{"compound": "ScCuS₂", "space_group": "C2/m, no. 12", "method": "r²SCAN shifted to the HSE06 gap", "refractive index at 589 nm nearly normal to the ab plane": 3.08, "RI at 589 nm (along b)": 3.29, "refractive index for 589 nm light polarised at an angle of 3° to the a-axis": 3.37}
{"compound": "Sn₃InLa₅", "space_group": "P6₃/mcm, no. 193", "method": "r²SCAN", "saturation magnetic polarisation Js [T]": 0.12, "spin polarization at EF [%]": 46}
{"compound": "Pb₃SBr₄", "space_group": "P2₁/m, no. 11", "method": "r²SCAN+rVV10", "mean Bader charge on lead atoms [e]": 1.16, "mean Bader charge on sulfur atoms [e]": -0.95, "mean Bader charge on bromine atoms [e]": -0.63}
{"compound": "Au₂Pd₆Mg", "space_group": "C2/m, no. 12", "method": "HSE06", "calculated E_gap [eV]": 0.0}
{"compound": "ZnBaP₂O₇", "space_group": "P1̄, no. 2", "method": "r²SCAN with spin–orbit coupling", "SOC-corrected r2SCAN band gap [eV]": 5.26}
{"compound": "GaIn₂Ir", "space_group": "I4₁/amd, no. 141", "method": "HSE06", "calculated min. direct gap [eV]": 0.74, "calculated band gap including spin-orbit coupling [eV]": 0.73, "calculated minimum direct band gap with spin-orbit coupling [eV]": 0.79}
{"compound": "AuRu₂Zr₃", "space_group": "P4/mmm, no. 123", "method": "r²SCAN", "absorptive part of the interband relative permittivity at 3 eV": 14, "absorptive part of the interband relative permittivity at 5 eV": 11}
{"compound": "IrRhB", "space_group": "P2₁/m, no. 11", "method": "r²SCAN", "mean Bader basin volume V_Bader of Rh [Å3]": 13.9, "mean Bader basin volume V_Bader of Ir [Å3]": 15.5, "mean Bader basin volume V_Bader of B [Å3]": 5.9}